r²SCAN predicts that Al4O2(BO4)(BO3) (space group #36) has a computed bandgap energy of 5.97 eV.

HSE06 gives NaInTe2 (space group R-3m) a computed bandgap energy of 0.53 eV.

r²SCAN+rVV10 predicts that TiF2 (space group Fm-3m) has a computed bandgap energy of 1.74 eV.

HSE06+D3 predicts that K2H(NH2) (space group #8) has a computed bandgap energy of 4.20 eV.

HSE06 gives NaBiSe2 (space group Fdd2) a computed bandgap energy of 1.35 eV.

r²SCAN+rVV10 predicts that CaMgTe2 (space group #166) has a computed bandgap energy of 2.16 eV.

r²SCAN+rVV10 gives Cs2NaAs7 (space group P1) a computed bandgap energy of 1.17 eV.

HSE06 predicts that Sr2ZnWN4 (space group #82) has a computed bandgap energy of 3.32 eV.